HSE06 hybrid DFT predicts that the (10-14) face of Hg1 Mg1 S2 in R3m (top layer half a plane of MgHg, then S, from the bulk band edges) has an electron affinity of 5.16 eV.
r²SCAN+rVV10 gives the (110) face of Cd1 Hg1 Mg2 Se4 in I-42m (top layer HgCdSe2, then Mg2Se2, from the bulk band edges) an electron affinity of 4.86 eV.
HSE06 hybrid DFT gives the (010) face of gamma-lithium thiophosphate (top layer Li2S2, then PS, from the bulk band edges) an electron affinity of 2.83 eV.
HSE06 hybrid DFT predicts that the (101) face of In1 Ni2 Sb1 Zr2 in I-42d (top layer half a plane of Ni, then ZrSb, from the bulk band edges) has an electron affinity of 3.71 eV.
HSE06 hybrid DFT gives the (10-11) face of Ba3 Ir1 Mn2 O9 in R-3m (top layer half a plane of BaO, then Ba, from the bulk band edges) an electron affinity of 2.51 eV.
HSE06 hybrid DFT gives the (011) face of Li1 O6 Os1 Sm2 in P2_1/c (top layer half a plane of Li, then O, from the bulk band edges) (remark: 4f levels left out) an electron affinity of 2.27 eV.
HSE06 hybrid DFT gives the (001) face of CaSnO3 (calcium stannate) in Cmcm (top layer O, then Sn, from the bulk band edges) an electron affinity of 4.15 eV.
r²SCAN+rVV10 gives the (100) face of Ag2 Ge1 Hg1 S2 Te2 in C2 (top layer Ag, then Te, from the bulk band edges) an electron affinity of 4.57 eV.
r2SCAN meta-GGA gives the (100) face of beta-lanthanum disulfide (top layer S, then LaS, from the bulk band edges) an electron affinity of 4.40 eV.
r²SCAN+rVV10 gives the (001) surface of K2SmP2S7 in C2 (ending in K over S, from the bulk band edges) (remark: 4f levels left out) an electron affinity of 2.42 eV.
HSE06 hybrid DFT predicts that the (101) face of BiS2 (bismuth disulfide) in P2_1 (top layer S, then Bi, from the bulk band edges) has an electron affinity of 4.11 eV.
HSE06 hybrid DFT predicts that the (110) face of thortveitite-type yttrium disilicate (top layer 2 O, then Y, from the bulk band edges) has an electron affinity of 1.23 eV.
HSE06 hybrid DFT gives the (100) face of Ca2NF (calcium nitride fluoride) in Fd-3m (top layer Ca, then NF, from the bulk band edges) an electron affinity of 0.37 eV.
r²SCAN+rVV10 gives the (110) surface of ZnInGaSe4 in I-4 (ending in half a plane of InSe2 over Se, from the bulk band edges) an electron affinity of 4.35 eV.
HSE06 hybrid DFT gives the (010) surface of Cd3Te2Se in Cc (ending in Cd2TeSe over Cd2TeSe, from the bulk band edges) an electron affinity of 4.42 eV.
HSE06 hybrid DFT predicts that the (110) face of Bi2 O6 Se1 in Ccce (top layer O, then Bi, from the bulk band edges) has an electron affinity of 3.83 eV.
r2SCAN meta-GGA gives the (01-12) surface of MgGeF6 in R-3 (ending in F over 2 F, from the bulk band edges) an electron affinity of 3.96 eV.
HSE06 hybrid DFT gives the (101) surface of CuMg2GaS4 in I-42m (ending in half a plane of Cu over S, from the bulk band edges) an electron affinity of 3.21 eV.
r2SCAN meta-GGA gives the (11-20) face of Au1 La3 S7 Si1 in P6_3 (top layer La, then S, La and 2 S, from the bulk band edges) an electron affinity of 2.19 eV.
r2SCAN meta-GGA gives the (101) face of Mo1 O7 Te1 Zn2 in P2_1 (top layer O, then OTe, MoO, 2 O, ZnO2 and Zn, from the bulk band edges) an electron affinity of 3.95 eV.
r²SCAN+rVV10 gives the (110) face of Cd1 Hg2 Mg1 Se4 in I-42m (top layer MgCdSe2, then Hg2Se2, from the bulk band edges) an electron affinity of 5.10 eV.
r2SCAN meta-GGA gives the (101) surface of ZrGeO4 in I41/amd (ending in Zr over 2 O, from the bulk band edges) an electron affinity of 1.57 eV.
r2SCAN meta-GGA predicts that the (211) surface of BiCu2O4 in I41/a (ending in Cu over O, from the bulk band edges) has an electron affinity of 5.15 eV.
HSE06 hybrid DFT predicts that the (110) surface of CuCo4GaS8 in F-43m (ending in half a plane of S over CuCo2GaS4, from the bulk band edges) has an electron affinity of 5.15 eV.